DFT results

| compound | symmetry | case | functional | remark | result | lab value |
|---|---|---|---|---|---|---|
| MgZnTe$_2$ (magnesium zinc telluride) | I$\bar{4}$2d, No. 122 | - | the study of doping limits (r²SCAN+rVV10, against HSE06's band edges) | - | p-type pinning energy relative to the VBM -0.07 eV; n-type dopability limit below the conduction-band minimum (CBM) 0.51 eV; higher of the two doping limits, each measured into the gap from its band edge 0.51 eV | - |
| Fe2Ni3Al | P4/mmm | - | r²SCAN | - | net spin moment 0.00 Bohr magnetons per atom | - |
| Pd38Zn6As | Amm2 | - | r²SCAN | - | enthalpy of formation -0.20 eV atom⁻¹ | - |
| inverse spinel CuFe$_2$O$_4$ | Imma, No. 74 | - | r²SCAN | - | ρ 5.42 g/cm3; cohesive energy 4.91 eV atom⁻¹ | CuFe2O4 (spinel): density = 5.28 g/cm³ (X-ray density) |
| intermetallic MnFe$_4$Ga (10$\bar{1}$) surface | P$\bar{1}$, No. 2 | - | r²SCAN | - | E$_{surf}$ 1.92 J/m2 | - |
| MnNb$_7$S$_{16}$ (manganese niobium sulfide) | Pmma, No. 51 | - | r²SCAN+rVV10 | - | ρ 4.38 g/cm3; E$_{compound}$ − E$_{competing}$ phases 50 meV/atom; cohesive energy 5.32 eV atom⁻¹; D(E$_F$) 0.43 per eV per atom | - |
| LiCdTeCl | I2$_1$2$_1$2$_1$, No. 24 | - | r²SCAN+rVV10 | - | calculated energy band gap 2.55 eV | - |
| Rb2Ti2O5 | Cmce | - | r²SCAN | - | bulk elastic modulus 41 GPa | - |
| Hf3Ti3N5 | C2/m | - | r²SCAN | - | net spin moment 0.00 Bohr magnetons per atom | - |
| YScS$_3$ (yttrium scandium sulfide) | Cmcm, No. 63 | - | r²SCAN | - | net spin moment 0.00 Bohr magnetons per atom | - |
| CaUB$_4$C$_4$ (001) surface | P4/mnc, No. 128 | - | r²SCAN | on (001), next to Ca and U | r2SCAN energy of CH$_4$ fragments coadsorbed on neighboring sites -1.35 eV | - |
| Sc$_3$V$_7$C$_8$ (scandium vanadium carbide) | I4/m, No. 87 | (101) face | r²SCAN | - | E$_{surf}$ 2.56 J/m2 | - |
| CsInO$_2$ (cesium indium oxide) | I$\bar{4}$2d, No. 122 | - | r²SCAN | - | bulk elastic modulus 49 GPa | - |
| Al$_4$GeC$_4$ | Pnnm, No. 58 | - | HSE | - | calculated energy band gap 1.74 eV | - |
| PbLaBiO$_6$ (lead lanthanum bismuth oxide) | P312, No. 149 | - | HSE | - | calculated lowest direct bandgap 3.15 eV | - |
| intermetallic YScGa$_4$ | Imm2, No. 44 | - | r²SCAN | - | enthalpy of formation -0.66 eV atom⁻¹ | - |
| Cs$_2$CuAlCl$_2$F$_4$ | P2$_1$/m, No. 11 | - | r²SCAN | - | self-trapping energy E$_{ST}$ of a hole 1.50 eV; energy of the self-trapped hole level above the valence band maximum 3.55 eV | - |
| Cu$_{14}$MgHg$_6$In$_{13}$BS$_{35}$ | P1, No. 1 | - | r²SCANh | - | ρ 5.22 g/cm3; E$_{compound}$ − E$_{competing}$ phases 28 meV/atom | - |
| Ca$_{16}$Si$_3$Sb$_2$Te$_7$ | P1, No. 1 | - | r²SCAN+rVV10 | - | average volume per atom 29.1 Å³/atom | - |
| Mg$_7$Zn$_3$Ni$_5$O$_{15}$ (magnesium zinc nickel oxide) | P1, No. 1 | - | r²SCANh | - | calculated lowest direct bandgap 4.45 eV; ρ 5.41 g/cm3; E$_{compound}$ − E$_{competing}$ phases 22 meV/atom | - |
| HfGe$_3$O$_8$ | P2/c, No. 13 | - | r²SCAN | - | calculated lowest direct bandgap 3.33 eV | - |
| KHfTi$_2$N$_4$ (potassium hafnium titanium nitride) | R3m, No. 160 | - | r²SCAN | - | ρ 6.43 g/cm3; cohesive energy 6.03 eV atom⁻¹; D(E$_F$) 0.315 per eV per atom | - |
| Rb$_2$PtH$_4$ (rubidium platinum hydride) | P4$_2$/mnm, No. 136 | - | r²SCAN | - | G 7 GPa; Young's modulus 18 GPa | - |
| BeGeO$_3$ | R$\bar{3}$c, No. 167 | - | HSE | - | average volume per atom 8.2 Å³/atom | - |